Simulation summary

We ran r2SCAN on the (110) surface of Rh2Cu5 (space group C2/c) (8.3 Å film) and found that its specific surface energy is 2.04 J/m^2.